Simulation summary

C2N2Zn (I-42d, tetragonal), at the lattice parameters of C2HgN2; rVV10; effective mass of electrons 3.18 m_0